Simulation summary

r2SCAN meta-GGA run on EuH2MnN [#123] finished: CIELAB lightness L* = 68, color coordinate a* = -4, b* (CIELAB color) = 4, chroma (C*ab) = 6
r2SCAN meta-GGA run on B2GeV5 [#140] finished: CIELAB lightness L* = 76, color coordinate a* = 2, b* (CIELAB color) = 1, chroma (C*ab) = 2
r2SCAN meta-GGA run on YMnNiC2 [I-4m2] finished: CIELAB lightness L* = 76, color coordinate a* = -8, b* (CIELAB color) = 6, chroma (C*ab) = 10
r2SCAN meta-GGA run on BaMgPdSn2 [#119] finished: CIELAB lightness L* = 75, color coordinate a* = -4, b* (CIELAB color) = 3, chroma (C*ab) = 5
r2SCAN meta-GGA run on InRu6Ta5 [#10] finished: CIELAB lightness L* = 78, color coordinate a* = 0.00, b* (CIELAB color) = -1, chroma (C*ab) = 1
r2SCAN meta-GGA run on AgPd2Ta [#123] finished: CIELAB lightness L* = 79, color coordinate a* = -1, b* (CIELAB color) = 10, chroma (C*ab) = 10
r2SCAN meta-GGA run on Ca2Ni3PtP4 [P-4m2] finished: CIELAB lightness L* = 77, color coordinate a* = 1, b* (CIELAB color) = 17, chroma (C*ab) = 17
r2SCAN meta-GGA run on HfRh3Sc2 [#123] finished: CIELAB lightness L* = 69, color coordinate a* = 9, b* (CIELAB color) = 10, chroma (C*ab) = 14
r2SCAN meta-GGA run on AuCu4Y [#216] finished: CIELAB lightness L* = 77, color coordinate a* = -8, b* (CIELAB color) = -3, chroma (C*ab) = 9
r2SCAN meta-GGA run on Bi3Pd12Sn [#123] finished: CIELAB lightness L* = 85, color coordinate a* = 1, b* (CIELAB color) = 1, chroma (C*ab) = 1
r2SCAN+rVV10 run on CsSe2Yb [#194] finished: CIELAB lightness L* = 45, color coordinate a* = -1, b* (CIELAB color) = -12, chroma (C*ab) = 12
r2SCAN+rVV10 run on thallium monosulfide (TlS) [#166] finished: CIELAB lightness L* = 65, color coordinate a* = 0.00, b* (CIELAB color) = -10, chroma (C*ab) = 10
r2SCAN meta-GGA run on Ir5NiS8 [#216] finished: CIELAB lightness L* = 66, color coordinate a* = 1, b* (CIELAB color) = -11, chroma (C*ab) = 11
r2SCAN meta-GGA run on monoclinic Mg4Zn7 finished: CIELAB lightness L* = 91, color coordinate a* = 0.00, b* (CIELAB color) = -1, chroma (C*ab) = 1
r2SCAN meta-GGA run on Sr2Pb3 [P4/mbm] finished: CIELAB lightness L* = 79, color coordinate a* = -2, b* (CIELAB color) = 8, chroma (C*ab) = 8
r2SCAN meta-GGA run on ScAg2Al [Fm-3m] finished: CIELAB lightness L* = 72, color coordinate a* = 11, b* (CIELAB color) = 5, chroma (C*ab) = 12
r2SCAN meta-GGA run on Al5NiPtSr [#44] finished: CIELAB lightness L* = 77, color coordinate a* = 3, b* (CIELAB color) = -1, chroma (C*ab) = 3
r2SCAN meta-GGA run on Ti8C4ON3 [R-3m] finished: CIELAB lightness L* = 61, color coordinate a* = 4, b* (CIELAB color) = -4, chroma (C*ab) = 6
r2SCAN meta-GGA run on PdSbSn [#216] finished: CIELAB lightness L* = 85, color coordinate a* = -2, b* (CIELAB color) = 5, chroma (C*ab) = 6
r2SCAN meta-GGA run on Ag2AuCa3In3 [#189] finished: CIELAB lightness L* = 84, color coordinate a* = -1, b* (CIELAB color) = 8, chroma (C*ab) = 8
r2SCAN meta-GGA run on Ca6Mg23 [#225] finished: CIELAB lightness L* = 92, color coordinate a* = -1, b* (CIELAB color) = 1, chroma (C*ab) = 1
r2SCAN meta-GGA run on CaCuGe3Sr [#69] finished: CIELAB lightness L* = 73, color coordinate a* = -1, b* (CIELAB color) = -2, chroma (C*ab) = 2
r2SCAN meta-GGA run on Al5SrZn7 [#44] finished: CIELAB lightness L* = 90, color coordinate a* = 1, b* (CIELAB color) = 0.00, chroma (C*ab) = 1
r2SCAN meta-GGA run on antiperovskite AlCPr3 [#221] finished: CIELAB lightness L* = 78, color coordinate a* = -6, b* (CIELAB color) = 1, chroma (C*ab) = 6